Simulation summary

According to HSE06 + spin-orbit coupling, electrons in CaGe2 (space group P-3m1) has a highest power factor normalised by the relaxation time at 300 K of 5.1 ×10¹⁰ W/(m K² s), a highest power factor normalised by the relaxation time at 600 K of 19 ×10¹⁰ W/(m K² s) and a highest power factor normalised by the relaxation time at 900 K of 41 ×10¹⁰ W/(m K² s).
At the HSE06 + spin-orbit coupling level, electrons in Ca2Ti7O16 (calcium titanium oxide) (space group R-3) (remark: The electrons are so heavy that they may hop rather than move in bands, which the calculation assumes) shows a highest power factor normalised by the relaxation time at 300 K of 21 ×10¹⁰ W/(m K² s), a highest power factor normalised by the relaxation time at 600 K of 27 ×10¹⁰ W/(m K² s) and a highest power factor normalised by the relaxation time at 900 K of 28 ×10¹⁰ W/(m K² s).
At the r2SCAN + spin-orbit coupling level, electrons in MgSb4Te7 (space group P-3m1) (remark: The undoped crystal's own electrons and holes change the coefficient by 10 μV/K or more up to 10¹⁸ per cm³ at 300 K, up to 10¹⁹ at 600 K and up to 10¹⁹ at 900 K, and the second set's often at heavier doping and lower temperature too. Those values hang on the gap, and on giving electrons and holes the same relaxation time. r2SCAN can close a real gap. HSE06 gives these bands a gap of 0.12 eV) shows a (PF/τ)_max (300 K, abs(S) ≥ 100 μV/K) of 1.3 ×10¹⁰ W/(m K² s).
According to r2SCAN + spin-orbit coupling, electrons in La3AuSnS7 (lanthanum gold tin sulfide) (space group P63) has a highest power factor normalised by the relaxation time at 600 K of 24 ×10¹⁰ W/(m K² s) and a highest power factor normalised by the relaxation time at 900 K of 25 ×10¹⁰ W/(m K² s).
At the HSE06 + spin-orbit coupling level, holes in Ir2ZnB2 (iridium zinc boride) (space group I4/mmm) shows a highest power factor normalised by the relaxation time at 300 K of 6.5 ×10¹⁰ W/(m K² s), a highest power factor normalised by the relaxation time at 600 K of 16 ×10¹⁰ W/(m K² s) and a highest power factor normalised by the relaxation time at 900 K of 22 ×10¹⁰ W/(m K² s).
According to HSE06 + spin-orbit coupling, electrons in hexagonal ZnIn2S4 (space group P-3m1) has a highest power factor normalised by the relaxation time at 300 K of 2.0 ×10¹⁰ W/(m K² s), a highest power factor normalised by the relaxation time at 600 K of 4.2 ×10¹⁰ W/(m K² s) and a highest power factor normalised by the relaxation time at 900 K of 6.2 ×10¹⁰ W/(m K² s).
According to r2SCAN + spin-orbit coupling, holes in Ge3As2Te6 (space group R-3m) (remark: The undoped crystal's own electrons and holes change the coefficient by 10 μV/K or more up to 10¹⁸ per cm³ at 300 K, up to 10¹⁹ at 600 K and up to 10²⁰ at 900 K, and the second set's often at heavier doping and lower temperature too. Those values hang on the gap, and on giving electrons and holes the same relaxation time. r2SCAN usually makes a gap too narrow) has a (PF/τ)_max (300 K, abs(S) ≥ 100 μV/K) of 29 ×10¹⁰ W/(m K² s).
At the HSE06 + spin-orbit coupling level, holes in HgGa4As4S (space group R3m) shows a (PF/τ)_max (600 K, abs(S) ≥ 100 μV/K) of 16 ×10¹⁰ W/(m K² s).
According to HSE06 + spin-orbit coupling, electrons in Al8C3N4 (space group R-3m) has a highest power factor normalised by the relaxation time at 300 K of 0.67 ×10¹⁰ W/(m K² s), a highest power factor normalised by the relaxation time at 600 K of 2.2 ×10¹⁰ W/(m K² s) and a highest power factor normalised by the relaxation time at 900 K of 4.2 ×10¹⁰ W/(m K² s).
At the r2SCAN + spin-orbit coupling level, holes in SrLaAuS3 (strontium lanthanum gold sulfide) (space group Cmcm) shows a highest power factor normalised by the relaxation time at 300 K of 7.3 ×10¹⁰ W/(m K² s).
At the r2SCAN + spin-orbit coupling level, electrons in SrHfF6 (strontium hafnium fluoride) (space group P21/c) shows a highest power factor normalised by the relaxation time at 600 K of 3.2 ×10¹⁰ W/(m K² s) and a highest power factor normalised by the relaxation time at 900 K of 4.6 ×10¹⁰ W/(m K² s).
According to HSE06 + spin-orbit coupling, holes in LuBiO3 (lutetium bismuth oxide) (space group R3c) has a highest power factor normalised by the relaxation time at 300 K of 21 ×10¹⁰ W/(m K² s), a highest power factor normalised by the relaxation time at 600 K of 32 ×10¹⁰ W/(m K² s) and a highest power factor normalised by the relaxation time at 900 K of 32 ×10¹⁰ W/(m K² s).